Computed values

Task: estimate the GGA-PBEsol result for the point defect F_C in Hf2TiCN2 (P3m1) (site fraction 1/4) (remark: doubtful).
Answer: substitution energy E_sub -1.54 eV

Q: What does GGA-PBEsol give for As substituting for S in galena (PbS) (Fm-3m) (1 in 16)?
A: The substitution energy E_sub is 1.66 eV.

Q: What does PET-MAD-S 1.6 (machine-learned potential) give for the point defect Bi_Se (site 1 of 3) in a sheet of PdTa2S3Se3 (site fraction 1/9)?
A: The substitution energy E_sub is 1.42 eV.

Q: What does MACE-MPA-0 (machine-learned potential) give for the point defect Ga_Al in NiAl2 (I4/mmm) (site fraction 1/18)?
A: The substitution energy E_sub is 0.20 eV.

Task: estimate the DFT-LDA result for the point defect Zn_Al (site 2 of 2) in In4Al2N5P (Cm) (site fraction 1/4) (remark: doubtful: it includes the strain energy of another functional's geometry).
Answer: substitution energy E_sub 2.17 eV

Q: What does GGA-PBEsol give for the point defect Ga_C in BC8 carbon (site fraction 1/32)?
A: The substitution energy E_sub is 6.32 eV.

Q: What does TPSS give for the point defect Te_P in skutterudite LaOs4P12 (site fraction 1/24) (remark: doubtful: it includes the strain energy of another functional's geometry)?
A: The substitution energy E_sub is 1.03 eV.

Q: What does GGA-PBEsol give for the point defect Cd_Tl in Tl2BiSbTe4 (P-1) (site fraction 1/8)?
A: The substitution energy E_sub is 0.58 eV.

Task: estimate the MACE-MPA-0 (machine-learned potential) result for Mn substituting for Ni in V3Co2NiSi3 (P3m1) (1 in 4).
Answer: substitution energy E_sub 0.03 eV

Q: What does DFT-LDA give for the point defect Ag_Au (13-fold site) in gamma-brass Au5Cd8 (site fraction 1/10) (remark: doubtful: it includes the strain energy of another functional's geometry)?
A: The substitution energy E_sub is 0.16 eV.

Q: What does MACE-MPA-0 (machine-learned potential) give for the point defect As_P in Pd5InP (P4/mmm) (site fraction 1/4)?
A: The substitution energy E_sub is 0.55 eV.

Q: What does SevenNet-l3i5+D3(BJ) (machine-learned potential) give for the point defect As_Se in a sheet of In2SeS (site fraction 1/8)?
A: The substitution energy E_sub is 1.35 eV.

Q: What does RPBE give for Co substituting for Pd in PdCd3 (Pm-3m) (1 in 8) (remark: doubtful: it includes the strain energy of another functional's geometry)?
A: The substitution energy E_sub is 2.19 eV.

Task: estimate the GGA-PBEsol result for the point defect Ge_As in Al3P2As (P3m1) (site fraction 1/4) (remark: doubtful: it includes the strain energy of another functional's geometry).
Answer: substitution energy E_sub 1.75 eV

Task: estimate the r²SCAN result for the point defect P_C in Ti3C2F (P-4m2) (site fraction 1/8).
Answer: substitution energy E_sub -0.30 eV

Q: What does r²SCAN give for the point defect Al_Mg (next to 1 S and 3 Te) in Mg3S2Te (P3m1) (site fraction 1/12) (remark: doubtful)?
A: The substitution energy E_sub is 2.31 eV.